Simulation summary

1. Ga2AlN3 (C222, no. 21): DFT-PBEsol formation energy per atom -0.91 eV atom⁻¹
2. BaAu3Ni2 (P6/mmm, no. 191): PBEsol+DMFT largest local d moment surviving at long times in the paramagnet 0.250 Bohr magnetons, largest instantaneous d-electron local moment 0.956 Bohr magnetons, quasiparticle mass enhancement 1/Z 1.871
3. CoNi4Al5 (P3m1, no. 156), -3.6% (0001) biaxial strain: PBEsol+DMFT largest local d moment surviving at long times in the paramagnet 0.483 Bohr magnetons, largest instantaneous d-electron local moment 1.488 Bohr magnetons, quasiparticle mass enhancement 1/Z 1.554
4. Bi2RuFeO6 (P4/mmm, no. 123), under 20 GPa: DFT-PBEsol magnetic moment 0.32 μ_B/atom